Computed values

[DFT (r2SCAN)] MgCo2Ge2 [I4/mmm, no. 139]: enthalpy of formation = -0.09 eV/atom
[DFT (r2SCAN)] RbAgMoO4 [P2_1/m, no. 11]: enthalpy of formation = -1.76 eV/atom
[DFT (r2SCAN)] Ba4GaON3 [Pbca, no. 61]: enthalpy of formation = -1.11 eV/atom
[DFT (r2SCAN)] MnPd6Bi [P4/mmm, no. 123]: enthalpy of formation = -0.31 eV/atom
[DFT (r2SCAN)] PuMn2Si2 [I4/mmm]: enthalpy of formation = -0.56 eV/atom
[DFT (r2SCAN)] Sc3MgO [Pm-3m, no. 221]: enthalpy of formation = -1.32 eV/atom
[r2SCAN+U] LiTl2NpCl6 [P2_1/c, no. 14]: enthalpy of formation = -1.85 eV/atom
[DFT (r2SCAN)] Na2Sr2TeO6 [C2/m, no. 12]: enthalpy of formation = -2.11 eV/atom
[DFT (r2SCAN)] Cr2Pt6B [Fm-3m, no. 225]: enthalpy of formation = -0.34 eV/atom
[DFT (r2SCAN)] LaTc2Al2B [P4/mmm, no. 123]: enthalpy of formation = -0.50 eV/atom
[r2SCAN+rVV10] C5H5Cl2Ru [C2/c, no. 15]: enthalpy of formation = -0.15 eV/atom
[r2SCAN+rVV10] C18H36B20Cu2 [P-1, no. 2]: enthalpy of formation = -0.05 eV/atom
[r2SCAN+rVV10] VSiTe [P4/nmm, no. 129]: enthalpy of formation = -0.37 eV/atom
[DFT (r2SCAN)] Co2Ir [Immm, no. 71]: enthalpy of formation = 0.05 eV/atom
[DFT (r2SCAN)] RhIr3Si4 [Pm]: enthalpy of formation = -0.77 eV/atom
[DFT (r2SCAN)] K2TlF5 [Pnma]: enthalpy of formation = -2.60 eV/atom